crystal & symmetry & functional & result \\
\hline
GaAlNP & P-6m2 & DFT-PBE & formation energy 0.1 eV/atom \\
Cl4Cs2KLi & P4mm, no. 99 & hybrid DFT (HSE06) & computed smallest direct gap 5.361 eV \\